Crystal	Space group	Functional	Result
Rb3Y(BO3)2	P-3m1, no. 164	DFT-r2SCAN	average volume per atom 16 Å³ per atom
La2O2Se	P-3m1	r2SCAN+D4	incompressibility 100 GPa
BaMg6Hg2	P4/mmm, no. 123	DFT-r2SCAN	minimum site-exchange energy of two unlike atoms 0.33 eV
TiSi29N40	Pm, no. 6	DFT-r2SCAN	total magnetic moment per atom 0.0 μ_B/atom